Crystal & Symmetry & Functional & Remark & Formation energy [eV/atom] \\
\hline
CeRuAsO & #129 & MACE-MPA-0 (machine-learned potential) & - & -1.9 \\
Mn2AuSnS4 & I-42m & DFT-r2SCAN & doubtful: it includes the strain energy of another functional's geometry & -0.6 \\
In$_2$SiO$_5$ & #62 & MACE-MPA-0 (machine-learned potential) & - & -2.2 \\
PtAuPb$_2$ & #51 & DFT (LDA) & doubtful: it includes the strain energy of another functional's geometry & -0.1 \\
Zn2SnSiAs4 & I-4 & optPBE-vdW & - & -0.2 \\
Cd$_2$SnCuO$_4$ & #44 & r²SCAN+rVV10 & - & -1.0 \\
Li4Zn5 & I4/mmm & PET-OMat-S (machine-learned potential) & - & -0.2 \\
Al$_2$B$_4$N$_3$As$_3$ & #38 & BEEF-vdW & - & -0.1 \\
Cd2Sn2PSb3 & C2 & MACE-MPA-0+D3(BJ) (machine-learned potential) & - & 0.0 \\
MgCdHgTe3 & C2221 & DFT-r2SCAN & - & -0.6 \\
Co5Pt6 & Immm & r²SCAN+rVV10 & - & 0.0 \\
Hf8Cr & I4/mmm & MS1 & doubtful: it includes the strain energy of another functional's geometry & 0.2 \\